We ran PET-OMat-S (machine-learned potential) on a two-dimensional (2D) nanosheet of Bi4TeS5 and found that its mixing energy relative to isostructural Bi2Te3 and Bi2S3 sheets is 46.05 meV/atom.
When a two-dimensional (2D) nanosheet of Bi4Te3S3 is calculated with PET-OMat-S (machine-learned potential), the mixing energy relative to isostructural Bi2Te3 and Bi2S3 sheets is 35.83 meV/atom.